{"formula": "Br2CuH4O2", "sg": "#12", "xc": "DFT-PBEsol", "remark": "not the ground state", "D_calc [g cm⁻³]": 3.164, "mean distance to the closest neighbouring atom [Å]": 1.373, "a [Å]": 9.034, "lattice parameter b [Å]": 8.287, "length of lattice vector c [Å]": 3.932, "conventional-cell β [°]": 112.3}
{"formula": "ordered CaTe0.25Se0.75", "sg": "#221", "xc": "DFT (r2SCAN)", "D_calc [g cm⁻³]": 3.916, "mean distance to the closest neighbouring atom [Å]": 3.030, "a [Å]": 6.060, "avg. NN distance at the Ca site (6 neighbors) [Å]": 3.030}
{"formula": "AlNi2Ta", "sg": "#225", "case": "(001) biaxial strain, ε = +0.5%", "xc": "DFT (r2SCAN)", "D_calc [g cm⁻³]": 10.31, "mean distance to the closest neighbouring atom [Å]": 2.572, "d_min(Al–first shell) [Å]": 2.572, "maximum first-shell Al–neighbour separation r_max [Å]": 2.572, "out-of-plane strain ε⊥ for the (001) orientation [%]": -0.734}
{"formula": "N3ScW", "sg": "#40", "xc": "DFT (r2SCAN)", "D_calc [g cm⁻³]": 6.796, "mean distance to the closest neighbouring atom [Å]": 1.902, "a [Å]": 3.605, "lattice parameter b [Å]": 14.42, "length of lattice vector c [Å]": 5.090, "avg. NN distance at the Sc site (6 neighbors) [Å]": 2.275}
{"formula": "AlAsCa3O3", "sg": "#194", "xc": "DFT (r2SCAN)", "D_calc [g cm⁻³]": 2.857, "mean distance to the closest neighbouring atom [Å]": 2.113, "a [Å]": 5.543, "length of lattice vector c [Å]": 11.80, "avg. NN distance at the Al site (3 neighbors) [Å]": 1.664}
{"formula": "Ge3I4SiTe4", "sg": "#1", "xc": "r2SCAN+D3(BJ)", "D_calc [g cm⁻³]": 4.793, "mean distance to the closest neighbouring atom [Å]": 2.496, "a [Å]": 7.800, "lattice parameter b [Å]": 7.978, "length of lattice vector c [Å]": 8.099, "average bond length from Si to its 4 closest atoms [Å]": 2.472}
{"formula": "Al2As3In5P4", "sg": "#160", "xc": "DFT (r2SCAN)", "D_calc [g cm⁻³]": 4.583, "mean distance to the closest neighbouring atom [Å]": 2.505, "a [Å]": 4.147, "length of lattice vector c [Å]": 71.27, "avg. NN distance at the In site (4 neighbors) [Å]": 2.571}
{"formula": "ScY2AlN4", "sg": "P2/m", "xc": "DFT-PBEsol", "D_calc [g cm⁻³]": 5.255, "mean distance to the closest neighbouring atom [Å]": 2.246, "a [Å]": 5.619, "lattice parameter b [Å]": 3.240, "length of lattice vector c [Å]": 5.659, "conventional-cell β [°]": 110.3}